Relaxed structures from a DFT study of the etch step (*N)2Si(OH)2 + H2O(g) → (*N)Si(OH)3 + *NH (H2O breaking the Si-N back bond, with a neighbouring group of the surface as the proton's relay; once the site has reacted with 1 H2O) on β-Si3N4(10-10) with 4.5 NH2 and 4.5 NH per nm²

They can include metastable forms, forms that only their symmetry keeps from distorting, and reference structures, such as a clean host or a free molecule. Many lattices were held, and may come from another functional. Learned potentials proposed many of the starting structures, and made any amorphous part.

A slab (33 H, 53 N, 3 O and 36 Si atoms), relaxed in r2SCAN+rVV10 with the first 48 atoms held:
125
Lattice="11.5584 0 0 -1.5723 11.451 0 0 0 22.5" pbc="T T F"
H 10.96 0.42 6
H 8.77 2.33 6
H 6.58 4.23 6
H 4.39 6.14 6
H 2.2 8.05 6
H 0.01 9.96 6
H 4.84 0.96 7.16
H 2.65 2.87 7.16
H 0.46 4.78 7.16
H 9.83 6.69 7.16
H 7.64 8.6 7.16
H 5.45 10.5 7.16
Si 10.87 0.32 7.48
Si 8.68 2.23 7.48
Si 6.49 4.13 7.48
Si 4.31 6.04 7.48
Si 2.12 7.95 7.48
Si -0.07 9.86 7.48
N 5.23 0.48 7.96
N 9.25 0.66 7.98
N 3.04 2.39 7.96
N 7.06 2.57 7.98
N 0.86 4.29 7.96
N 4.87 4.48 7.98
N 10.23 6.2 7.96
N 2.68 6.39 7.98
N 8.04 8.11 7.96
N 0.49 8.3 7.98
N 5.85 10.02 7.96
N 9.86 10.21 7.98
N 0.35 1.51 8.18
N 9.72 3.42 8.18
N 7.54 5.33 8.18
N 5.35 7.24 8.18
N 3.16 9.15 8.18
N 0.97 11.05 8.18
Si 2 1.19 8.63
Si -0.19 3.1 8.63
Si 9.18 5 8.63
Si 6.99 6.91 8.63
Si 4.8 8.82 8.63
Si 2.61 10.73 8.63
Si 6.14 1.52 9
Si 3.95 3.42 9
Si 1.76 5.33 9
Si -0.43 7.24 9
Si 8.94 9.15 9
Si 6.75 11.06 9
N 7.262 0.613 9.932
N 5.07 2.513 9.937
N 2.88 4.42 9.945
N 0.689 6.311 9.933
N 10.034 8.225 9.931
N 7.865 10.146 9.945
N 2.114 1.253 10.37
N -0.069 3.169 10.372
N 9.298 5.082 10.371
N 7.102 6.995 10.375
N 4.911 8.897 10.373
N 2.723 10.808 10.363
Si 3.269 0.388 11.329
Si 1.065 2.263 11.332
Si 10.431 4.174 11.327
Si 8.23 6.079 11.323
Si 6.045 8.005 11.34
Si 3.879 9.926 11.32
Si 7.419 0.768 11.645
Si 10.164 8.362 11.65
Si 5.218 2.663 11.652
Si 3.019 4.581 11.666
Si 0.826 6.452 11.658
H 0.847 8.732 11.699
Si 8.014 10.301 11.668
N 0.224 8.004 12.046
N 9.053 0.438 12.117
N 6.858 2.342 12.116
N 4.658 4.236 12.124
N 2.478 6.175 12.132
N 9.666 9.962 12.115
N 4.832 11.003 12.236
N 4.186 1.473 12.283
N 1.972 3.368 12.3
N -0.221 5.261 12.313
N 9.129 7.165 12.322
N 6.997 9.065 12.341
N 0.206 1.226 12.434
N 9.556 3.156 12.431
N 7.348 5.067 12.427
N 5.152 6.984 12.432
N 3.021 8.984 12.514
N 0.883 10.862 12.537
Si 10.123 1.563 12.883
Si 7.91 3.48 12.865
Si 5.694 5.401 12.859
Si 3.502 7.366 12.907
Si -0.801 11.079 12.88
H 7.557 8.478 12.961
H 0.138 4.814 13.148
H 9.535 6.704 13.129
H 4.407 1.094 13.202
H 2.312 2.937 13.152
H 4.892 10.783 13.222
Si 1.957 9.91 13.556
H 5.87 9.429 14.221
O 2.825 10.992 14.443
N 10.063 1.25 14.577
N 7.792 3.138 14.554
N 5.427 5.187 14.556
N 3.474 7.33 14.635
O 1.166 8.938 14.593
N -0.903 10.713 14.58
H 0.253 9.282 14.744
H 3.665 10.626 14.788
H 6.88 2.908 14.919
H 5.14 4.27 14.862
H 4.689 8.738 14.943
O 5.237 9.565 14.948
H 9.702 10.778 14.926
H 9.164 1.489 14.986
H 3.891 6.489 15.022
H 10.793 1.698 15.118
H 2.578 7.545 15.061
H 8.284 3.732 15.209
H 6.089 5.581 15.212
H -0.332 11.312 15.171

A slab (33 H, 53 N, 3 O and 36 Si atoms), relaxed in r2SCAN+rVV10 with the first 48 atoms held:
125
Lattice="11.5584 0 0 -1.5723 11.451 0 0 0 22.5" pbc="T T F"
H 10.96 0.42 6
H 8.77 2.33 6
H 6.58 4.23 6
H 4.39 6.14 6
H 2.2 8.05 6
H 0.01 9.96 6
H 4.84 0.96 7.16
H 2.65 2.87 7.16
H 0.46 4.78 7.16
H 9.83 6.69 7.16
H 7.64 8.6 7.16
H 5.45 10.5 7.16
Si 10.87 0.32 7.48
Si 8.68 2.23 7.48
Si 6.49 4.13 7.48
Si 4.31 6.04 7.48
Si 2.12 7.95 7.48
Si -0.07 9.86 7.48
N 5.23 0.48 7.96
N 9.25 0.66 7.98
N 3.04 2.39 7.96
N 7.06 2.57 7.98
N 0.86 4.29 7.96
N 4.87 4.48 7.98
N 10.23 6.2 7.96
N 2.68 6.39 7.98
N 8.04 8.11 7.96
N 0.49 8.3 7.98
N 5.85 10.02 7.96
N 9.86 10.21 7.98
N 0.35 1.51 8.18
N 9.72 3.42 8.18
N 7.54 5.33 8.18
N 5.35 7.24 8.18
N 3.16 9.15 8.18
N 0.97 11.05 8.18
Si 2 1.19 8.63
Si -0.19 3.1 8.63
Si 9.18 5 8.63
Si 6.99 6.91 8.63
Si 4.8 8.82 8.63
Si 2.61 10.73 8.63
Si 6.14 1.52 9
Si 3.95 3.42 9
Si 1.76 5.33 9
Si -0.43 7.24 9
Si 8.94 9.15 9
Si 6.75 11.06 9
N 7.263 0.616 9.934
N 5.074 2.515 9.941
N 2.877 4.418 9.945
N 0.688 6.309 9.935
N 10.034 8.224 9.933
N 7.865 10.144 9.943
N 2.11 1.25 10.372
N -0.068 3.167 10.37
N 9.3 5.08 10.369
N 7.105 7.005 10.37
N 4.91 8.902 10.372
N 2.718 10.808 10.364
Si 3.27 0.392 11.332
Si 1.064 2.264 11.333
Si 10.43 4.168 11.327
Si 8.227 6.077 11.314
Si 6.041 8.002 11.335
Si 3.879 9.93 11.318
Si 7.414 0.781 11.648
Si 5.23 2.666 11.662
Si 3.015 4.578 11.666
Si 0.823 6.449 11.661
Si 10.163 8.353 11.652
H 0.845 8.729 11.699
Si 8.008 10.289 11.662
N 9.046 0.419 12.112
N 6.873 2.355 12.142
N 4.649 4.235 12.125
N 2.475 6.173 12.137
N 0.223 8.002 12.051
N 9.661 9.955 12.119
N 4.83 11.008 12.234
N 4.193 1.472 12.284
N 1.969 3.365 12.299
N -0.228 5.261 12.306
N 9.121 7.162 12.321
N 6.993 9.057 12.346
N 0.202 1.227 12.445
N 9.563 3.138 12.423
N 7.33 5.069 12.391
N 5.145 6.98 12.419
N 3.021 8.985 12.511
N 0.881 10.867 12.547
Si 5.692 5.398 12.843
Si 10.107 1.55 12.86
Si 7.929 3.52 12.904
Si 3.503 7.365 12.905
H 7.574 8.451 12.929
Si -0.807 11.076 12.877
H 9.497 6.704 13.145
H 4.402 1.106 13.21
H 2.29 2.952 13.166
H 0.058 4.863 13.192
H 4.859 10.815 13.226
Si 1.959 9.905 13.556
H 5.887 9.415 14.103
O 2.825 10.985 14.448
N 9.904 1.266 14.55
N 5.47 5.16 14.542
N 7.958 3.474 14.616
N 3.506 7.331 14.633
O 1.181 8.922 14.593
N -0.915 10.687 14.574
H 0.269 9.263 14.742
H 5.075 4.283 14.847
H 3.663 10.625 14.796
H 9.286 0.536 14.872
H 4.759 8.759 14.927
O 5.322 9.572 14.886
H 9.703 10.556 14.922
H 8.581 2.756 14.976
H 3.96 6.506 15.015
H 7.087 3.474 15.123
H 2.616 7.522 15.08
H 10.613 1.496 15.229
H 6.176 5.487 15.188
H -0.42 11.306 15.208

A slab (33 H, 53 N, 3 O and 36 Si atoms), relaxed in r2SCAN+rVV10 with the first 48 atoms held:
125
Lattice="11.5584 0 0 -1.5723 11.451 0 0 0 22.5" pbc="T T F"
H 10.96 0.42 6
H 8.77 2.33 6
H 6.58 4.23 6
H 4.39 6.14 6
H 2.2 8.05 6
H 0.01 9.96 6
H 4.84 0.96 7.16
H 2.65 2.87 7.16
H 0.46 4.78 7.16
H 9.83 6.69 7.16
H 7.64 8.6 7.16
H 5.45 10.5 7.16
Si 10.87 0.32 7.48
Si 8.68 2.23 7.48
Si 6.49 4.13 7.48
Si 4.31 6.04 7.48
Si 2.12 7.95 7.48
Si -0.07 9.86 7.48
N 5.23 0.48 7.96
N 9.25 0.66 7.98
N 3.04 2.39 7.96
N 7.06 2.57 7.98
N 0.86 4.29 7.96
N 4.87 4.48 7.98
N 10.23 6.2 7.96
N 2.68 6.39 7.98
N 8.04 8.11 7.96
N 0.49 8.3 7.98
N 5.85 10.02 7.96
N 9.86 10.21 7.98
N 0.35 1.51 8.18
N 9.72 3.42 8.18
N 7.54 5.33 8.18
N 5.35 7.24 8.18
N 3.16 9.15 8.18
N 0.97 11.05 8.18
Si 2 1.19 8.63
Si -0.19 3.1 8.63
Si 9.18 5 8.63
Si 6.99 6.91 8.63
Si 4.8 8.82 8.63
Si 2.61 10.73 8.63
Si 6.14 1.52 9
Si 3.95 3.42 9
Si 1.76 5.33 9
Si -0.43 7.24 9
Si 8.94 9.15 9
Si 6.75 11.06 9
N 7.259 0.608 9.927
N 5.07 2.515 9.939
N 2.883 4.42 9.949
N 0.687 6.309 9.934
N 10.035 8.226 9.933
N 7.866 10.146 9.945
N 2.107 1.253 10.371
N -0.072 3.169 10.373
N 9.3 5.083 10.37
N 7.102 6.999 10.375
N 4.908 8.903 10.371
N 2.718 10.809 10.363
Si 3.268 0.393 11.329
Si 1.065 2.269 11.336
Si 10.428 4.174 11.328
Si 8.23 6.079 11.321
Si 6.041 8.008 11.335
Si 3.872 9.926 11.318
Si 7.414 0.762 11.635
Si 5.221 2.671 11.657
Si 3.031 4.582 11.674
Si 0.824 6.448 11.659
Si 10.165 8.363 11.652
H 0.849 8.727 11.703
Si 8.014 10.294 11.667
N 0.224 8.001 12.049
N 9.046 0.429 12.113
N 6.863 2.333 12.101
N 4.674 4.245 12.145
N 2.475 6.173 12.131
N 9.666 9.964 12.121
N 4.83 10.999 12.234
N 4.187 1.477 12.278
N 1.976 3.371 12.302
N -0.226 5.26 12.315
N 9.127 7.167 12.321
N 6.996 9.062 12.343
N 0.198 1.239 12.448
N 9.551 3.156 12.438
N 7.351 5.063 12.417
N 5.137 6.996 12.418
N 3.013 8.988 12.515
N 0.881 10.872 12.541
Si 10.106 1.56 12.87
Si 7.895 3.481 12.856
Si 5.702 5.43 12.881
Si 3.493 7.368 12.902
Si -0.804 11.088 12.887
H 7.563 8.468 12.95
H 0.134 4.812 13.149
H 9.527 6.706 13.131
H 4.373 1.134 13.217
H 2.292 2.964 13.174
H 4.869 10.792 13.223
Si 1.951 9.916 13.557
H 5.857 9.395 14.16
O 2.828 10.989 14.447
N 7.598 3.23 14.54
N 9.999 1.207 14.556
N 5.501 5.35 14.595
N 3.453 7.321 14.632
O 1.158 8.947 14.594
N -0.893 10.726 14.589
H 7.214 2.339 14.819
H 0.251 9.304 14.755
H 3.656 10.608 14.801
H 9.078 1.078 14.947
H 4.699 8.718 14.936
O 5.264 9.534 14.923
H 9.714 10.795 14.937
H 5.929 4.512 14.982
H 3.795 6.444 15.018
H 2.555 7.575 15.035
H 5.906 6.149 15.075
H 10.563 1.758 15.191
H 8.239 3.578 15.239
H -0.324 11.338 15.168

A slab (33 H, 53 N, 3 O and 36 Si atoms), relaxed in r2SCAN+rVV10 with the first 48 atoms held:
125
Lattice="11.5584 0 0 -1.5723 11.451 0 0 0 22.5" pbc="T T F"
H 10.96 0.42 6
H 8.77 2.33 6
H 6.58 4.23 6
H 4.39 6.14 6
H 2.2 8.05 6
H 0.01 9.96 6
H 4.84 0.96 7.16
H 2.65 2.87 7.16
H 0.46 4.78 7.16
H 9.83 6.69 7.16
H 7.64 8.6 7.16
H 5.45 10.5 7.16
Si 10.87 0.32 7.48
Si 8.68 2.23 7.48
Si 6.49 4.13 7.48
Si 4.31 6.04 7.48
Si 2.12 7.95 7.48
Si -0.07 9.86 7.48
N 5.23 0.48 7.96
N 9.25 0.66 7.98
N 3.04 2.39 7.96
N 7.06 2.57 7.98
N 0.86 4.29 7.96
N 4.87 4.48 7.98
N 10.23 6.2 7.96
N 2.68 6.39 7.98
N 8.04 8.11 7.96
N 0.49 8.3 7.98
N 5.85 10.02 7.96
N 9.86 10.21 7.98
N 0.35 1.51 8.18
N 9.72 3.42 8.18
N 7.54 5.33 8.18
N 5.35 7.24 8.18
N 3.16 9.15 8.18
N 0.97 11.05 8.18
Si 2 1.19 8.63
Si -0.19 3.1 8.63
Si 9.18 5 8.63
Si 6.99 6.91 8.63
Si 4.8 8.82 8.63
Si 2.61 10.73 8.63
Si 6.14 1.52 9
Si 3.95 3.42 9
Si 1.76 5.33 9
Si -0.43 7.24 9
Si 8.94 9.15 9
Si 6.75 11.06 9
N 7.26 0.611 9.937
N 5.078 2.517 9.932
N 0.689 6.321 9.946
N 10.048 8.23 9.941
N 7.86 10.144 9.944
N 2.871 4.402 9.951
N 2.089 1.229 10.37
N -0.078 3.18 10.357
N 9.294 5.087 10.364
N 7.101 6.991 10.367
N 4.925 8.899 10.355
N 2.729 10.834 10.384
Si 1.045 2.263 11.308
Si 10.422 4.176 11.314
Si 8.227 6.081 11.319
Si 6.033 7.981 11.328
Si 3.891 9.922 11.31
Si 3.257 0.384 11.368
Si 5.226 2.684 11.645
Si 7.396 0.767 11.656
Si 3.009 4.548 11.673
Si 0.821 6.462 11.675
Si 10.178 8.354 11.664
Si 7.986 10.285 11.661
N 6.863 2.354 12.088
N 4.65 4.235 12.143
N 2.462 6.13 12.137
N 9.642 9.955 12.092
N 9.019 0.414 12.153
N 0.219 7.995 12.173
H 0.895 8.76 12.15
N 4.199 1.49 12.277
N 1.963 3.334 12.291
N -0.234 5.257 12.298
N 9.124 7.166 12.312
N 6.952 9.072 12.304
N 4.804 11.007 12.29
N 0.123 1.263 12.387
N 9.542 3.162 12.412
N 7.353 5.06 12.417
N 5.165 6.943 12.42
N 3.142 8.884 12.446
N 0.813 11.021 12.636
Si -0.884 11.14 12.763
Si 10.07 1.581 12.872
Si 7.908 3.482 12.864
Si 5.721 5.379 12.88
Si 3.522 7.288 12.865
H 9.499 6.714 13.137
H 5.232 10.508 13.063
H 3.774 1.734 13.163
H 0.024 4.877 13.199
H 7.292 8.638 13.153
H 2.02 3.086 13.272
H 2.894 9.429 13.277
H 4.936 0.018 13.718
Si 1.192 11.024 14.42
O 2.892 10.972 14.41
N -0.794 10.898 14.516
N 10.077 1.322 14.585
N 7.81 3.168 14.559
N 5.619 5.113 14.588
N 3.318 7.06 14.572
H -1.047 9.968 14.835
H 6.889 3.382 14.935
H 2.359 6.989 14.889
H 9.149 1.4 14.991
H 4.712 5.397 14.952
H 0.24 0.122 15.054
O 2.596 1.112 15.089
H 10.673 1.983 15.078
H 8.5 3.652 15.123
H 6.331 5.602 15.12
H 3.838 7.672 15.19
O 1.122 9.612 15.32
H 3.443 1.412 15.434
H 2.016 9.299 15.487

A slab (33 H, 53 N, 3 O and 36 Si atoms), relaxed in r2SCAN+rVV10 with the first 48 atoms held:
125
Lattice="11.5584 0 0 -1.5723 11.451 0 0 0 22.5" pbc="T T F"
H 10.96 0.42 6
H 8.77 2.33 6
H 6.58 4.23 6
H 4.39 6.14 6
H 2.2 8.05 6
H 0.01 9.96 6
H 4.84 0.96 7.16
H 2.65 2.87 7.16
H 0.46 4.78 7.16
H 9.83 6.69 7.16
H 7.64 8.6 7.16
H 5.45 10.5 7.16
Si 10.87 0.32 7.48
Si 8.68 2.23 7.48
Si 6.49 4.13 7.48
Si 4.31 6.04 7.48
Si 2.12 7.95 7.48
Si -0.07 9.86 7.48
N 5.23 0.48 7.96
N 9.25 0.66 7.98
N 3.04 2.39 7.96
N 7.06 2.57 7.98
N 0.86 4.29 7.96
N 4.87 4.48 7.98
N 10.23 6.2 7.96
N 2.68 6.39 7.98
N 8.04 8.11 7.96
N 0.49 8.3 7.98
N 5.85 10.02 7.96
N 9.86 10.21 7.98
N 0.35 1.51 8.18
N 9.72 3.42 8.18
N 7.54 5.33 8.18
N 5.35 7.24 8.18
N 3.16 9.15 8.18
N 0.97 11.05 8.18
Si 2 1.19 8.63
Si -0.19 3.1 8.63
Si 9.18 5 8.63
Si 6.99 6.91 8.63
Si 4.8 8.82 8.63
Si 2.61 10.73 8.63
Si 6.14 1.52 9
Si 3.95 3.42 9
Si 1.76 5.33 9
Si -0.43 7.24 9
Si 8.94 9.15 9
Si 6.75 11.06 9
N 7.265 0.613 9.932
N 5.075 2.511 9.932
N 2.88 4.406 9.938
N 0.684 6.312 9.938
N 10.051 8.232 9.951
N 7.858 10.135 9.953
N 2.117 1.31 10.349
N -0.082 3.19 10.362
N 9.282 5.091 10.36
N 7.084 6.989 10.363
N 4.864 8.867 10.381
N 2.756 10.819 10.392
Si 3.272 0.423 11.285
Si 1.044 2.278 11.323
Si 10.421 4.188 11.314
Si 8.223 6.084 11.314
Si 6.027 7.977 11.332
Si 3.896 9.919 11.383
Si 7.425 0.792 11.643
Si 5.234 2.685 11.645
Si 3.021 4.582 11.648
Si 0.821 6.476 11.658
Si 10.178 8.369 11.681
Si 7.987 10.296 11.676
N 6.869 2.37 12.072
N 4.658 4.245 12.118
N 2.483 6.186 12.054
H 0.883 8.787 12.131
N 9.041 0.438 12.151
N 0.229 8.004 12.17
N 9.626 9.955 12.154
N 4.183 1.491 12.314
N 1.999 3.346 12.298
N -0.189 5.242 12.284
N 9.144 7.154 12.284
N 6.936 9.085 12.284
N 4.818 11.051 12.279
N 0.148 1.256 12.406
N 9.542 3.174 12.407
N 7.364 5.072 12.429
N 5.185 6.945 12.448
N 0.759 10.975 12.392
N 3.234 8.962 12.719
Si -0.867 11.121 12.837
Si 10.097 1.61 12.9
H 3.493 1.983 12.885
Si 7.916 3.488 12.866
Si 5.73 5.369 12.888
Si 3.544 7.256 12.896
H 1.581 3.55 13.198
H -0.487 5.33 13.246
H 5.158 10.678 13.157
H 8.983 7.105 13.28
H 6.859 8.959 13.285
H 1.287 10.873 13.256
H 4.609 0.426 13.638
Si 3.024 9.661 14.313
O 2.781 11.265 14.383
N 7.844 3.122 14.546
N 3.331 6.759 14.537
N -0.767 10.731 14.536
N 10.147 1.503 14.612
N 5.654 5.028 14.579
H 2.364 6.76 14.836
H 0.877 9.427 14.89
H 10.849 0.904 15.017
H 6.939 3.335 14.955
H 4.727 5.208 14.952
H 9.987 10.328 14.996
H 9.272 1.483 15.115
H 8.581 3.526 15.111
H 6.334 5.525 15.145
O 1.741 9.027 15.104
H 3.874 7.248 15.24
O 4.418 9.353 15.157
H -0.28 11.363 15.161
H 4.569 9.999 15.853

A slab (33 H, 53 N, 3 O and 36 Si atoms), relaxed in r2SCAN+rVV10 with the first 48 atoms held:
125
Lattice="11.5584 0 0 -1.5723 11.451 0 0 0 22.5" pbc="T T F"
H 10.96 0.42 6
H 8.77 2.33 6
H 6.58 4.23 6
H 4.39 6.14 6
H 2.2 8.05 6
H 0.01 9.96 6
H 4.84 0.96 7.16
H 2.65 2.87 7.16
H 0.46 4.78 7.16
H 9.83 6.69 7.16
H 7.64 8.6 7.16
H 5.45 10.5 7.16
Si 10.87 0.32 7.48
Si 8.68 2.23 7.48
Si 6.49 4.13 7.48
Si 4.31 6.04 7.48
Si 2.12 7.95 7.48
Si -0.07 9.86 7.48
N 5.23 0.48 7.96
N 9.25 0.66 7.98
N 3.04 2.39 7.96
N 7.06 2.57 7.98
N 0.86 4.29 7.96
N 4.87 4.48 7.98
N 10.23 6.2 7.96
N 2.68 6.39 7.98
N 8.04 8.11 7.96
N 0.49 8.3 7.98
N 5.85 10.02 7.96
N 9.86 10.21 7.98
N 0.35 1.51 8.18
N 9.72 3.42 8.18
N 7.54 5.33 8.18
N 5.35 7.24 8.18
N 3.16 9.15 8.18
N 0.97 11.05 8.18
Si 2 1.19 8.63
Si -0.19 3.1 8.63
Si 9.18 5 8.63
Si 6.99 6.91 8.63
Si 4.8 8.82 8.63
Si 2.61 10.73 8.63
Si 6.14 1.52 9
Si 3.95 3.42 9
Si 1.76 5.33 9
Si -0.43 7.24 9
Si 8.94 9.15 9
Si 6.75 11.06 9
N 7.26 0.611 9.929
N 5.077 2.512 9.933
N 2.882 4.407 9.935
N 0.685 6.312 9.936
N 10.052 8.232 9.953
N 7.856 10.131 9.953
N 2.119 1.315 10.349
N -0.082 3.195 10.364
N 9.28 5.088 10.364
N 7.079 6.986 10.364
N 4.861 8.866 10.382
N 2.756 10.819 10.391
Si 3.269 0.421 11.285
Si 1.046 2.282 11.322
Si 10.421 4.187 11.32
Si 8.221 6.085 11.316
Si 6.023 7.975 11.333
Si 3.891 9.916 11.384
Si 7.417 0.788 11.636
Si 5.233 2.684 11.647
Si 3.025 4.584 11.644
Si 0.821 6.476 11.656
Si 10.178 8.376 11.685
Si 7.987 10.288 11.675
N 2.483 6.185 12.049
N 9.031 0.432 12.125
N 6.87 2.367 12.077
N 4.66 4.245 12.115
H 0.884 8.783 12.137
N 0.229 8.002 12.167
N 9.626 9.961 12.161
N 4.178 1.492 12.314
N 1.999 3.352 12.3
N -0.189 5.241 12.296
N 9.146 7.152 12.288
N 6.936 9.079 12.286
N 4.812 11.05 12.278
N 0.149 1.265 12.408
N 9.549 3.17 12.426
N 7.365 5.072 12.436
N 0.754 10.967 12.381
N 5.182 6.944 12.451
N 3.228 8.96 12.719
Si 10.088 1.578 12.875
H 3.485 1.988 12.881
Si 7.916 3.486 12.872
Si 5.727 5.369 12.888
Si 3.539 7.256 12.896
Si -0.865 11.127 12.859
H 1.528 3.617 13.157
H -0.598 5.449 13.197
H 5.142 10.687 13.165
H 1.286 10.851 13.24
H 8.899 7.183 13.267
H 6.854 8.962 13.288
H 4.594 0.425 13.641
Si 3.004 9.656 14.315
O 2.767 11.262 14.384
N 3.32 6.759 14.537
N 10.047 1.218 14.562
N 7.827 3.13 14.56
N 5.642 5.029 14.58
N -0.718 10.763 14.557
H 2.351 6.766 14.831
H 6.907 3.341 14.94
H 4.709 5.206 14.942
H 0.851 9.44 14.922
H 9.145 1.414 14.984
H 9.952 10.692 15.04
H 10.774 1.649 15.121
H 8.522 3.602 15.129
H 6.309 5.538 15.149
O 1.718 9.021 15.095
H -0.146 11.43 15.069
H 3.86 7.25 15.24
O 4.398 9.347 15.159
H 4.549 9.989 15.859

A slab (33 H, 53 N, 3 O and 36 Si atoms), relaxed in r2SCAN+rVV10 with the first 48 atoms held:
125
Lattice="11.5584 0 0 -1.5723 11.451 0 0 0 22.5" pbc="T T F"
H 10.96 0.42 6
H 8.77 2.33 6
H 6.58 4.23 6
H 4.39 6.14 6
H 2.2 8.05 6
H 0.01 9.96 6
H 4.84 0.96 7.16
H 2.65 2.87 7.16
H 0.46 4.78 7.16
H 9.83 6.69 7.16
H 7.64 8.6 7.16
H 5.45 10.5 7.16
Si 10.87 0.32 7.48
Si 8.68 2.23 7.48
Si 6.49 4.13 7.48
Si 4.31 6.04 7.48
Si 2.12 7.95 7.48
Si -0.07 9.86 7.48
N 5.23 0.48 7.96
N 9.25 0.66 7.98
N 3.04 2.39 7.96
N 7.06 2.57 7.98
N 0.86 4.29 7.96
N 4.87 4.48 7.98
N 10.23 6.2 7.96
N 2.68 6.39 7.98
N 8.04 8.11 7.96
N 0.49 8.3 7.98
N 5.85 10.02 7.96
N 9.86 10.21 7.98
N 0.35 1.51 8.18
N 9.72 3.42 8.18
N 7.54 5.33 8.18
N 5.35 7.24 8.18
N 3.16 9.15 8.18
N 0.97 11.05 8.18
Si 2 1.19 8.63
Si -0.19 3.1 8.63
Si 9.18 5 8.63
Si 6.99 6.91 8.63
Si 4.8 8.82 8.63
Si 2.61 10.73 8.63
Si 6.14 1.52 9
Si 3.95 3.42 9
Si 1.76 5.33 9
Si -0.43 7.24 9
Si 8.94 9.15 9
Si 6.75 11.06 9
N 7.264 0.622 9.921
N 5.071 2.512 9.936
N 2.876 4.406 9.934
N 0.68 6.316 9.935
N 10.05 8.236 9.948
N 7.856 10.137 9.943
N 2.106 1.26 10.351
N -0.067 3.175 10.363
N 9.301 5.083 10.366
N 7.106 6.992 10.373
N 4.894 8.88 10.39
N 2.745 10.787 10.395
Si 3.256 0.388 11.307
Si 1.051 2.253 11.325
Si 10.435 4.172 11.318
Si 8.242 6.081 11.322
Si 6.042 7.978 11.339
Si 3.895 9.916 11.382
Si 7.427 0.805 11.626
Si 5.222 2.677 11.649
Si 3.018 4.562 11.643
Si 0.817 6.477 11.654
Si 10.181 8.387 11.678
Si 8.01 10.305 11.66
N 2.481 6.174 12.036
N 9.041 0.443 12.089
N 6.865 2.369 12.092
N 4.651 4.239 12.139
H 0.869 8.8 12.133
N 9.64 9.975 12.134
N 4.204 1.463 12.244
N 0.229 8.005 12.168
N 1.972 3.359 12.286
N -0.223 5.269 12.291
N 9.122 7.184 12.313
N 6.953 9.085 12.337
N 4.883 11.012 12.298
N 0.164 1.245 12.416
N 9.565 3.154 12.421
N 7.375 5.06 12.427
N 5.188 6.934 12.443
N 0.777 10.937 12.443
N 3.279 8.952 12.734
H 5.525 10.417 12.829
Si 10.104 1.564 12.877
Si 7.935 3.478 12.878
Si 5.738 5.362 12.878
Si 3.534 7.244 12.877
Si -0.853 11.122 12.919
H 7.474 8.544 13.025
H 4.032 1.414 13.24
H 2.176 3.018 13.217
H 0.015 4.902 13.202
H 9.471 6.754 13.162
H 1.33 10.728 13.269
H 5.42 0.117 13.711
Si 3.27 9.636 14.366
O 3.21 11.256 14.398
N 10.064 1.18 14.545
N 3.145 6.79 14.51
N 7.876 3.129 14.561
N 5.669 5.032 14.573
H 2.624 5.935 14.631
H 5.414 9.038 14.617
N -0.761 10.899 14.614
H 9.192 1.34 15.032
H 6.981 3.338 14.991
H 4.749 5.047 14.989
H 0.018 10.356 14.974
H 10.868 1.416 15.11
H 8.622 3.529 15.118
H 1.785 8.277 15.142
O 4.609 9.072 15.147
H 9.951 10.724 15.132
H 6.305 5.56 15.16
O 1.925 9.235 15.199
H 3.738 7.015 15.296
